DFT results

HSE03 gives neptunium tribromide (NpBr3) (P6_3/m, no. 176) (+0.8% equibiaxial strain in (0001)) a computed band gap of 2.97 eV.
HISS predicts that Ta2Se3 (P2_1/m, no. 11) (-0.75% equibiaxial strain in (100)) has a computed band gap of 0.00 eV.
rev-vdW-DF2 gives tantalum disulfide (TaS2) (R-3m, no. 166) (-3% [11-20] uniaxial strain) a computed band gap of 0.00 eV.
EAM (force field) predicts that L10 FeNi (P4/mmm) (-1.2% uniaxial strain along [001]) has an energy relative to the unstrained cell of 0.472 meV/atom and a uniaxial stress, positive in tension of -1.172 GPa.